{"compound": "Bi1 F6 Fr2 Rb1", "space_group": "Fm-3m", "system": "neutral Rb antisite on the Fr site (Rb_Fr), supercell size: 40 atoms", "method": "DFT-HSE06", "computed widest gap in the density of states around E_F [eV]": 5.998, "computed E_LUMO − E_HOMO [eV]": 5.998}
{"compound": "Ge1 Ta1 W1", "space_group": "P31m", "system": "Nb-on-Ta substitution (Nb_Ta), sublattice concentration 1/9", "method": "DFT-r2SCAN", "cell parameter a [Å]": 7.052, "cell parameter along the c axis [Å]": 3.331, "average distance from the impurity site to the 13 nearest atoms [Å]": 2.937, "lattice volume change on a per-atom basis [%]": 0.089}